Simulation summary

formula & case & functional & remark & result \\
\hline
surface-hydroxylated ($\bar{1}$11)-oriented monoclinic HfO$_2$ carrying 2.3 terminally bound and 2.3 bridged OH per nm² & reaction SiMe3(NMe2) → SiMe3* + NMe2* (with further changes of bonds; SiMe3(NMe2) = (dimethylamino)trimethylsilane), surface cell area 1.31 nm² & r²SCAN+rVV10 & other bonds change too & Si-O distance of the bond formed in the reaction, in the product geometry 1.63 Å; N-Hf distance of the bond formed in the reaction, in the product geometry 2.36 Å \\
the reaction cyclo[CH(SiH)CHCHCHCH]* → cyclo[CH(Si)CHCHCHCH]* + H* on Sc/Si-terminated ScSi(010) (axes c < a < b) & - & harmonic transition-state theory on optB88-vdW//rev-vdW-DF2 & the same calculation in rev-vdW-DF2 missed its lab check on barriers; the program warned about an electronic state & log10 k$_{fwd}$ (s⁻¹) at 200 °C 9.0; log10 k$_{fwd}$ (s⁻¹) at 300 °C 9.8; log10 k$_{fwd}$ (s⁻¹) at 400 °C 10.4 \\